First-principles data

| formula | system | theory | result |
|---|---|---|---|
| ZnEt2 adsorbed on hydroxylated monoclinic HfO2(001), with 7.6 bridging OH per nm² | coverage 0.95 per nm², intact | r²SCAN+rVV10 | minimum Zn-O distance between adsorbate Zn and surface O 2.18 Å; largest change in Zn–C bond distance upon adsorption 0.052 Å; largest change in C–H bond distance upon adsorption 0.010 Å |
| ZnMe2 adsorbed on hydroxylated wurtzite ZnO(10-10), with 3.0 terminal OH, 3.0 bridging OH and 3.0 H2O per nm² | non-dissociative adsorption, θ = 0.75 nm⁻² | r²SCAN+rVV10 | minimum Zn-O distance between adsorbate Zn and surface O 2.44 Å; largest change in Zn–C bond distance upon adsorption 0.035 Å |
| Zn(acac)2 adsorbed on α-Al2O3(0001), hydroxylated to 15.3 bridging OH per nm² | non-dissociative adsorption, θ = 0.73 nm⁻² | r²SCAN+rVV10 | minimum Zn-O distance between adsorbate Zn and surface O 2.05 Å; smallest H-acceptor separation among surface-donated O-H···O hydrogen bonds 1.87 Å; largest change in Zn–O bond distance upon adsorption 0.095 Å; largest change in C–H bond distance upon adsorption 0.010 Å |